formula  space group  case  theory  result
Sr₃Pt₃In  C2/m  -  r²SCAN  mean Bader basin volume (Sr) 20.1 Å³; mean Bader basin volume (Pt) 33.6 Å³; mean Bader basin volume (In) 22.0 Å³
Mg₂CuAg  Fm3̄m  -  r²SCAN  reflectance (450 nm) 82 %; reflectance (550 nm) 81 %; reflectance (633 nm) 68 %; reflectance (650 nm) 66 %
UAs₂S₆  P4₂/m  -  r2SCAN+rVV10  energy above hull 136 meV/atom; cohesive energy 3.98 eV/atom; density 4.02 g/cm³; formation energy with spin-orbit coupling -0.597 eV/atom
wurtzite zinc(II) oxide  P6₃mc  -  r²SCAN  distance to the next valence band 0.00 eV
Sc₂Pd₆B  R3̄m  -  r²SCAN  shear modulus 37.6 GPa; Young's modulus 105 GPa; Poisson ratio 0.39; density 9.11 g/cm³; hydrostatic bulk modulus 166 GPa; universal anisotropy index 1.8
CaY₂Se₃  Immm  -  r²SCAN  states at the Fermi level 0.38 per eV per atom
Na₂PbMgF₆  R3  -  r²SCAN  field gradient Vzz (Pb) 7.29 ×10²¹ V/m²; field gradient's asymmetry (Pb) 0.00; field gradient Vzz (Mg) 0.085 ×10²¹ V/m²; field gradient's asymmetry (Mg) 0.00; quadrupole coupling size (Mg) 0.409 MHz; highest NQR line (Mg) 0.123 MHz
LaRhIrAs2  P4/nmm  -  r²SCAN  electrons per atom (filled shells, Ir 5d) 7.9; band centre from the Fermi level (filled shells, Ir 5d) -3.36 eV; electrons per atom (filled shells, As 4s) 1.5; band centre from the Fermi level (filled shells, As 4s) -12.06 eV; electrons per atom (filled shells, As 4p) 3.4; band centre from the Fermi level (filled shells, As 4p) -4.47 eV
La₄AuZn₃  P4/mmm  -  r²SCAN  permittivity at 633 nm (ε1) -5.6; permittivity at 633 nm (ε2) 20
Hf₂VSe₆  C2/m  -  r2SCAN+rVV10  volume 24.3 Å³/atom
Ba₂PmInS₅  Cmc2₁  -  r2SCAN+rVV10  nearest neighbours (In–S) 2.41 Å; nearest neighbours (Pm–S) 2.70 Å; nearest neighbours (Ba–S) 3.14 Å
Zr13Zn2  P-1  -  r²SCAN  mean Bader basin volume (Zr) 22.0 Å³; mean Bader basin volume (Zn) 22.7 Å³
Pd6Au2Sb  C2/m  -  r²SCAN  unscreened plasma energy of free electrons 3.95 eV; least unscreened plasma energy over polarisations 3.70 eV; plasmonic quality −ε1/ε2 at 633 nm 0.59; sunlight absorbed by an opaque piece 33 %; daylight through a 10 nm film 25 %; width of hyperbolic range 0.00 eV
MnCo₅Ga₂  I4/mmm  -  r²SCAN  elastic constant (C11) 346 GPa; elastic constant (C12) 76.4 GPa; elastic constant (C13) 149 GPa; elastic constant (C33) 273 GPa; elastic constant (C44) 129 GPa; elastic constant (C66) 60.2 GPa
BaCaBi  I4/mmm  -  r2SCAN+rVV10  interband ε2 (3 eV) 13; interband ε2 (5 eV) 6.2
CaAuF₆  P1̄  -  r²SCAN  mean spins with what they induce (Au) 1 μB
Zr₅ZnSn₃  P6₃/mcm  tin-119 Mössbauer spectra  r²SCAN  isomer shift against CaSnO3 or SnO2 (Sn) 1.69 mm/s; quadrupole splitting (Sn) 0.75 mm/s; field gradient Vzz (Sn) -7.94 ×10²¹ V/m²; field gradient's asymmetry (Sn) 0.96
sodium barium orthovanadate  Cmcm  -  r²SCAN  distance to the next valence band 0.13 eV
Sr₂Pd₄AlSn₃  P4̄m2  -  r²SCAN  interband ε2 (0.5 eV) 79; interband ε2 (0.75 eV) 45; interband ε2 (1 eV) 26; interband ε2 (1.25 eV) 20; interband ε2 (1.5 eV) 15; interband ε2 (2 eV) 11
LaYRu₂Ga₂  P3̄m1  -  r²SCAN  unscreened plasma energy of free electrons 4.25 eV; least unscreened plasma energy over polarisations 3.40 eV; lowest plasmon 14.02 eV; plasmonic quality −ε1/ε2 at 633 nm 0.34; sunlight absorbed by an opaque piece 37 %; daylight through a 10 nm film 20 %
CrBrF6  P21  -  r2SCAN+rVV10  electrons per atom (filled shells, Cr 3d) 3.9; band centre from the valence band top (filled shells, Cr 3d) -1.94 eV; electrons per atom (filled shells, Br 4p) 3.3; band centre from the valence band top (filled shells, Br 4p) -4.75 eV; electrons per atom (filled shells, F 2p) 5.5; band centre from the valence band top (filled shells, F 2p) -4.20 eV
HfTiMnIn  P4mm  -  r²SCAN  quadrupole coupling size (Ti) 12.3 MHz; highest NQR line (Ti) 2.65 MHz; field gradient Vzz (Mn) 2.52 ×10²¹ V/m²; field gradient's asymmetry (Mn) 0.00; quadrupole coupling size (Mn) 20.1 MHz; highest NQR line (Mn) 6.03 MHz
YCu3Pt4O12  Im-3  -  r2SCAN+U  calculated band gap with spin-orbit coupling 0.00 eV
Rb₂GeTe₂Se  C2/m  -  r2SCAN+rVV10  electrons per atom (filled shells, Rb 4p) 6.0; band centre from the valence band top (filled shells, Rb 4p) -10.76 eV; electrons per atom (filled shells, Ge 4s) 1.3; band centre from the valence band top (filled shells, Ge 4s) -9.07 eV; electrons per atom (filled shells, Ge 4p) 2.4; electrons per atom (filled shells, Te 5s) 1.8
TiV₆Al₂  C2/m  -  r²SCAN  elastic constant (C44) 67.6 GPa; elastic constant (C55) 51.8 GPa; elastic constant (C66) 74.4 GPa; elastic constant (C15) 6.7 GPa; elastic constant (C25) -23.2 GPa; elastic constant (C35) 15.9 GPa
HgGeTeO₆  P312  -  r²SCAN  electron density of states mass 0.23 m_e; effective density of conduction states at 300 K 2.7e+18 per cm³; distance to the next conduction band 4.12 eV; hole mass 1.2 m_e; hole density of states mass 2.6 m_e; effective density of valence states at 300 K 1.1e+20 per cm³
Pd₆AuIn₅  Immm  -  r²SCAN  resistivity times mean free path along worst axis 10.9 ×10⁻¹⁶ Ω m²
CsMgAlH₆  Imma  -  r²SCAN  nearest neighbours (Al–H) 1.72 Å; nearest neighbours (Mg–H) 1.90 Å; nearest neighbours (Cs–H) 2.96 Å
Y3SbP  Pnma  -  r2SCAN+rVV10  formation energy -1.33 eV/atom
Na₃UNp₂N₆  C2/m  -  r²SCAN  sizes of spin moments (with spin-orbit coupling, U) 0.18 μB; sizes of spin moments (with spin-orbit coupling, Np) 2.07 μB; net spin moment (with spin-orbit coupling) 4.65 μB per formula unit
calcium monosilicide  P2₁2₁2₁  -  r²SCAN  r2SCAN gap without the coupling 0.62 eV
Mg₂Mn₃ScS₈  C2/m  -  r²SCAN  mean Bader basin volume (Mg) 6.5 Å³; mean Bader basin volume (Mn) 10.2 Å³; mean Bader basin volume (Sc) 9.9 Å³; mean Bader basin volume (S) 28.2 Å³